Simulation summary

Compound	Space group	Case	Method	Remark	Result
elementary step SiI₂N(CH₃)₂* + * → N(CH₃)₂* + SiI₂* on tetragonal WSi₂(112) with Si termination	-	-	harmonic transition-state theory on RPBE//rev-vdW-DF2	-	base-10 logarithm of the forward reaction rate constant in s⁻¹ at 200 °C 12.4; base-10 logarithm of the forward reaction rate constant in s⁻¹ at 300 °C 12.6; base-10 logarithm of the forward reaction rate constant in s⁻¹ at 400 °C 12.7
wet-chemical step in which aqueous OH⁻ breaks the Si-Br bond on post-halogen-etch silicon (modeled as the cluster Si(SiH₃)₃-Br)	-	3 further explicit waters, etchant at 1 mol/L, direct path with no adduct	ωB97M-V/C-PCM//B3LYP-D4	this method missed its lab check; no saddle was found, so a constrained structure stands in for it; in ωB97M-V/SMD it lies below a neighboring minimum, so is no barrier from that side	ΔG(separated reactants → TS, 25 °C) for concerted Si–O formation, Si–Br cleavage and H transfer 36.5 kJ/mol
the fcc Cu(111) / 3 S atoms per nm² / fcc Cu(111) junction	-	listed from the bottom up, close-packed rows parallel, the two leads twinned	r²SCAN	an idealized interface	net charge per unit area of the S from Bader analysis -2.3 e/nm²
O vacancy in the near-interface region of SiO₂ on strained Si₀.₅Ge₀.₅(001) (matched to Si)	-	0.9 Å into the Si0.5Ge0.5 from interface 1, total charge +1, reaction: Si-H-Si → Si-Si + H on a nearby anion	r²SCAN + transition-state theory with a kT/h prefactor	one path at one site in one model; not checked against measurements	log10(k_forward [s⁻¹]), ZPE included, at 125 °C -9.6; log10(k_forward [s⁻¹]), ZPE included, at 400 °C -0.2; log10 of the reverse-reaction rate per second with zero-point vibrational energy correction, 125 °C 3.7; log10 of the reverse-reaction rate per second with zero-point vibrational energy correction, 400 °C 7.7
Nb	Im-3m	ruthenium hopping between interstitial positions	optB86b-vdW on r²SCAN geometries	not checked against measurements	transition-state solution energy of Ru, highest saddle, vs. elemental bulk Ru 2.76 eV
amorphous HfO₂ network	-	one H2 molecule, at one cell's bottleneck, in a ring of 4 Hf and 4 O atoms, centred 1.28 Å from the nearest atom of the undisturbed glass, closest contact H to O 1.48 Å, at the transition state	r²SCAN+rVV10	a learned potential made the glass; bonds of the glass change; for the intact gas, which may also react with the glass	maximum guest harmonic frequency in the frozen-host approximation 3740 cm⁻¹; harmonic vibrational frequency of the guest's 2nd highest mode with the glass atoms frozen 1370 cm⁻¹; harmonic vibrational frequency of the guest's 3rd highest mode with the glass atoms frozen 1190 cm⁻¹; 4th highest harmonic eigenfrequency of the guest with the glass immobilised 960 cm⁻¹; 5th highest harmonic eigenfrequency of the guest with the glass immobilised 730 cm⁻¹
unimolecular decomposition of SnH₂F₂(g) to SnH₂F(g) and F(g)	-	-	PBE0-D3(BJ)//ωB97X-D3(BJ)	not checked against measurements	D_0 4.89 eV
pair of neutral Fe and Nb atoms in vacuum	-	lowest electronic state found, head-on collision, by centre-of-mass energy	scalar-relativistic LDA	not checked against measurements	distance of closest approach at 1 eV 1.434 angstrom; distance of closest approach at 3 eV 1.399 angstrom; distance of closest approach at 10 eV 1.313 angstrom; distance of closest approach at 30 eV 1.179 angstrom; distance of closest approach at 100 eV 0.981 angstrom; distance of closest approach at 300 eV 0.791 angstrom
SiH3OC(CH3)(CHC(CH3)(O)) adsorbed on Mo(110)	-	-	detailed balance with unit sticking on optB88-vdW//rev-vdW-DF2	the same calculation in rev-vdW-DF2 missed its lab check on binding energies; a lower, chelated state may have been missed; some starts fell apart, so it may be short-lived	desorption rate constant at 200 °C, log10(k/s⁻¹) -25.5; desorption rate constant at 300 °C, log10(k/s⁻¹) -17.6; desorption rate constant at 400 °C, log10(k/s⁻¹) -12.0
anatase TiO₂:S (1 S_O per 8 f.u.)	-	stress-free, space group P1, the ideal anatase cell's axes a ≤ b	GGA-PBEsol	the same calculation in r2SCAN+rVV10 missed its lab check; functionals give different space groups; the cell is polar, so this may be a frozen ferroelectric's response	frequency of the a-polarised soft phonon 147 cm⁻¹; frequency of the soft mode polarized along b 58 cm⁻¹; frequency of the soft mode polarized along c 313 cm⁻¹; soft-mode fraction of the ionic dielectric tensor component ε_ion,aa 0.14; proportion of the ionic dielectric response along b arising from the soft phonon 0.21; relative contribution of the soft mode to the lattice dielectric constant along c 0.21
gas-phase reaction BiMe2Ph → BiMe2 + Ph	-	-	a collision-limit estimate on r²SCAN-D4//PBE0-D3(BJ)	not checked against measurements	upper bound on log10(k∞/s⁻¹) at 200 °C -6.5; upper bound on log10(k∞/s⁻¹) at 300 °C -2.1; upper bound on log10(k∞/s⁻¹) at 400 °C 1.0
amorphous gallium zinc oxide with an atomic Ga:Zn ratio of 1:2	-	H atom (neighbours Zn at 1.61 Å (which has 3 O), Zn at 1.68 Å (3 O); nearest O at 2.61 and 2.89 Å) at an O vacancy holding one H (charge 0; as H on metal; the missing O was bonded to 1 Ga and 3 Zn; nearest metals Ga at 2.0 Å, Zn at 2.0 Å, Zn at 2.3 Å, Zn at 2.6 Å and Ga at 3.5 Å)	HSE06 on r²SCAN geometries	not checked against measurements; a learned potential made the glass; this form is never the stable one in HSE06	isotropic hyperfine constant A_iso of ¹H 21.8 MHz; principal hyperfine parameter Aii of ¹H (smallest in magnitude) 15.7 MHz; intermediate-magnitude principal value of the ¹H hyperfine tensor 16.5 MHz; largest-magnitude principal value of the ¹H hyperfine tensor 33.3 MHz
hydroxylated monoclinic ZrO₂(-111) facet bearing 4.5 bridging OH groups per square nanometer	-	reaction O-H* + HfCl4 → O-HfCl3* + HCl at a full inhibitor layer of acetylacetone (enol) (bound by Hacac + OH* → C5H7O2* + H2O; 3.0 per nm²), less one molecule per cell,, 1.33 nm² cell, gas at 10 Pa	transition-state theory on HSE06-D3(BJ)//r²SCAN+rVV10	not checked against measurements; a lower path may exist; from a constrained structure, not a true saddle; the reference layer relaxed to a lower form; the top may be a constrained point on the way into the layer; with estimated vibrations	lg(r_net / s⁻¹) per site, competing pathways excluded, T = 150 °C 1.2; lg(r_net / s⁻¹) per site, competing pathways excluded, T = 250 °C 3.4; lg(r_net / s⁻¹) per site, competing pathways excluded, T = 350 °C 4.0
H/Ge(001)-(2×1)	-	reaction H* + H* → H2(g) (recombinative desorption; both atoms leave one Ge atom) with both atoms from the first of two neighbouring top atoms that aren't dimerised (GeH-H and SnH-H), 2.56 nm² cell	ωB97M-V//r²SCAN+rVV10	not checked against measurements; includes a rearrangement after desorption	desorption energy of the gas-phase product -0.17 eV
CH₃O on NiAl(110) with mixed Al/Ni termination	-	0.94 nm² cell	RPBE//rev-vdW-DF2	not checked against measurements; the surface itself rearranges; at best metastable in rev-vdW-DF2; may be far too high, as forms that rebuild the surface were set aside	coverage-dependent average formation energy per adsorbate, θ = 12.8 nm⁻², relative to CH₄, H₂O and H₂ in the gas phase 1.78 eV
wz-GaN with a cation-site Y concentration of 4.17%	-	stress-free, one quasi-random Ga46Y2N48 cell	HSE06	not checked against measurements	stiffened longitudinal acoustic velocity along c 7.87 km/s